Simulation summary

PBEsol + transition-state theory with r²SCAN vibrations predicts that the Cu adatom on fcc Cu(331) (ideal bulk termination) (remark: the same calculation in r2SCAN missed its lab check) has a log10 of the defect's own diffusion coefficient in cm²/s at 300 °C (along [-110]) of -5.9, a log10 of the surface mass-transport diffusivity δD in cm³/s at 100 °C (along [-110]) of -20.0, a log10 of the surface mass-transport diffusivity δD in cm³/s at 300 °C (along [-110]) of -16.7 and a log10 of the surface mass-transport diffusivity δD in cm³/s at 400 °C (along [-110]) of -15.7.
r²SCAN+rVV10//rev-vdW-DF2 predicts that the step in which adsorbed CH3C(O)CHCHC(CC)CC and adsorbed O react to give adsorbed CH2C(O)CHCHC(CC)CC and adsorbed OH on Ru(10-11) (remark: the same calculation in rev-vdW-DF2 missed its lab check; the barrier may be too low, as DFT didn't follow the whole path; the barrier may be far too high, as the path may not begin at the reactant's lowest pose) has an activation barrier from the separately adsorbed reactants of 1.37 eV.
CCSD(T)//ωB97X-D3(BJ) predicts that the polar dissociation of an isolated InCl2(NH2) molecule to InCl2⁺ and NH2⁻ by electron impact (remark: not checked against measurements) has a thermochemical threshold energy at 0 K of 10.38 eV.
harmonic transition-state theory on RPBE//rev-vdW-DF2 predicts that the elementary step SiBr2Cl2* → SiBr2Cl* + Cl* on Si-terminated MoSi2(10-11) (hexagonal phase) has a log10 of the reaction probability per collision from the gas (300 °C) of -16.2.
CCSD(T)//ωB97X-D3(BJ) predicts that gaseous InCl(NH2) (name: amidochloroindium) (remark: not checked against measurements) has a vertical ionization energy of 8.44 eV, an adiabatic ionization energy of 7.44 eV, a vertical electron affinity of 2.11 eV, an adiabatic electron affinity of 2.62 eV and an anion vertical detachment energy of 3.04 eV.
B2GP-PLYP-D3(BJ)//ωB97X-D3(BJ) predicts that the fragmentation of an isolated W(CO)4(PF3) molecule into W(CO)4⁻ and PF3 upon electron attachment (remark: not checked against measurements) has a thermochemical threshold energy at 0 K of -0.05 eV.
HISS gives Mn substituting for Si in zinc-blende GeSi (F-43m, cubic) (ordered compound, not a random alloy, M_tot(q = +1) = 2 μB, M_tot(q = 0) = 3 μB) (remark: may be a broken-symmetry spin state; such values missed their lab check) a relaxation energy (charge +1, from the geometry of charge 0) of 0.11 eV, a Huang Rhys factor (charge +1, from the geometry of charge 0) of 6.1, an effective phonon energy (charge +1, along the +1/0 configuration coordinate) of 18 meV, a relaxation energy (charge 0, from the geometry of charge +1) of 0.12 eV, a Huang Rhys factor (charge 0, from the geometry of charge +1) of 6.1 and an effective phonon energy (charge 0, along the +1/0 configuration coordinate) of 19 meV.
optB88-vdW//r²SCAN+rVV10 predicts that the reaction Hf(NMe2)4 → Hf(NMe2)3* + NMe2* (Hf(NMe2)4 = tetrakis(dimethylamido)hafnium) on amorphous TiO2 with 4.1 OH per nm² (1.46 nm² cell) (remark: r2SCAN+rVV10 missed its lab check on barriers; one patch of a glass that a learned potential made) has an activation barrier (from the adsorbed state) of 0.83 eV and a transition-state energy (relative to the separated reactants) of -1.53 eV.
transition-state theory with Eckart tunneling on PW6B95-D3(BJ)//ωB97X-D3(BJ) gives the gas-phase protolysis WF6 + N2H4 → W(NH2NH)F5 + HF (remark: the same calculation in ωB97M-V missed its lab check on rates) a log10 of the rate constant in cm³ molecule⁻¹ s⁻¹ (100 °C, high-pressure limit) of -24.2, a log10 of the rate constant in cm³ molecule⁻¹ s⁻¹ (200 °C, high-pressure limit) of -22.0, a log10 of the rate constant in cm³ molecule⁻¹ s⁻¹ (300 °C, high-pressure limit) of -20.5 and a log10 of the rate constant in cm³ molecule⁻¹ s⁻¹ (400 °C, high-pressure limit) of -19.5.
LAK on r²SCAN geometries predicts that an In atom (neighbours O at 2.16, 2.29, 2.32, 2.39 and 2.52 Å; nearest metal Ga at 3.06 Å; 2.62 Å from the defect) with the most spin in its sphere at an O vacancy (charge +1; the missing O was bonded to 1 In, 1 Ga and 1 Zn; nearest metals Ga at 1.9 Å, Zn at 2.0 Å, In at 2.6 Å, In at 3.1 Å and Ga at 3.4 Å) in amorphous 1:2:1 indium-gallium-zinc oxide (remark: a learned potential made the glass; this form is never the stable one in HSE06) has a net s spin on the atom (in its PAW sphere) of 0.234 electrons, a net p spin on the atom (in its PAW sphere) of 0.069 electrons and a net d spin on the atom (in its PAW sphere) of -0.004 electrons.
vdW-DF2 gives SiBr4 on unpassivated NiAl(110) (associative (non-dissociative) adsorption at 1.08 nm⁻²) (remark: the same calculation in r2SCAN+rVV10 missed its lab check; at best metastable, as a reacted form is lower in r2SCAN+rVV10) an adsorption energy (negative if bound) of -0.42 eV.
optB88-vdW//rev-vdW-DF2 predicts that the reaction AlH(hfac)* → Al(hfac)* + H* on Al-terminated θ-CuAl2(001) (hfac: hexafluoroacetylacetonate) (remark: this method puts whole depositions too far uphill) has a reaction energy (each species adsorbed separately) of 0.78 eV.